Task: estimate the HSE06@PBE result for a (001)-oriented film of SiO2 (roughly 9 Å in thickness, outermost O sites occupied by S).
Answer: ionization potential (IP) 7.88 eV